Simulation summary

When CsBC7 [Amm2] is calculated with PET-OMAD-S (machine-learned potential), the volume is 15 Å3/atom.

We ran DFT (PBE) on Ta2AuPd [Pmmm] and found that its volume is 17 Å3/atom.

When Sn3Sb4 [P63/m] is calculated with DFT (PBE), the volume is 40 Å3/atom.

We ran MACE-MPA-0 (machine-learned potential) on SrFe2P2 [I4/mmm] (at 2.5 GPa) and found that its volume is 16 Å3/atom.